{"formula": "(101) surface of α-cristobalite SiO₂ with a single-silanol density of 4.9 nm⁻²", "case": "etch step (*O)3SnF + H2O(g) → (*O)2SnF(OH)···*OH (H2O adding across the Sn-O back bond; Sn in place of the reacting Si atom), 1.63 nm² cell", "xc": "transition-state theory on HSE06-D3(BJ)//r²SCAN+rVV10 with a CCSD(T) cluster correction", "remark": "r2SCAN+rVV10 missed its lab check on barriers", "log10(r/s⁻¹) for barrier crossing per vacant site from the gas at 1 Torr and 250 °C": 2.6, "log10(r/s⁻¹) for barrier crossing per vacant site from the gas at 1 Torr and 600 °C": 2.3, "log₁₀[k(25 °C)/s⁻¹] for reaction from the adsorbed complex": 1.3, "log₁₀[k(250 °C)/s⁻¹] for reaction from the adsorbed complex": 6.3, "log₁₀[k(600 °C)/s⁻¹] for reaction from the adsorbed complex": 9.1}
{"formula": "Si(100)-(2×1):H with one H on each dimer atom", "case": "etch step (*Ge)(*Si)(*SiH)SiH + HCl(g) → (*Ge)(*SiH)SiHCl + *SiH (HCl breaking the Si-Si back bond; Ge in place of one of the site's Si neighbours), 1.18 nm² cell", "xc": "transition-state theory on HSE06-D3(BJ)//r²SCAN+rVV10", "remark": "r2SCAN+rVV10 missed its lab check on barriers; a higher saddle may lie on the way; other bonds change too", "log10(rate/s⁻¹) per free site, from the gas at 1 Torr and 25 °C": -21.2, "log10(rate/s⁻¹) per free site, from the gas at 1 Torr and 250 °C": -10.7, "log10(rate/s⁻¹) per free site, from the gas at 1 Torr and 600 °C": -5.0, "log10 of the rate coefficient in s⁻¹ for crossing the activation barrier from the adsorbed state, 25 °C": -15.4, "log10 of the rate coefficient in s⁻¹ for crossing the activation barrier from the adsorbed state, 250 °C": -3.6}
{"formula": "Si₀.₅Ge₀.₅(100) 2×1 with a single H bonded to each dimer atom", "case": "etch step (*Ge)2(*SiH)Ge(OH) + H2O(g) → (*Ge)2Ge(OH)2 + *SiH2 (H2O breaking the Ge-Si dimer bond), 1.22 nm² cell", "xc": "transition-state theory on RPBE//r²SCAN+rVV10", "remark": "r2SCAN+rVV10 missed its lab check on barriers; one random arrangement of the alloy", "log10(rate/s⁻¹) per free site, from the gas at 1 Torr and 25 °C": -21.3, "log10(rate/s⁻¹) per free site, from the gas at 1 Torr and 250 °C": -11.1, "log10(rate/s⁻¹) per free site, from the gas at 1 Torr and 600 °C": -5.6}